Calculated properties

According to PET-MAD-S 1.6 (machine-learned potential), Na2AlBC2 (P-6m2) (at 2 GPa) has a lowest zone-centre optic mode frequency (negative when imaginary) of 115.0 cm-1.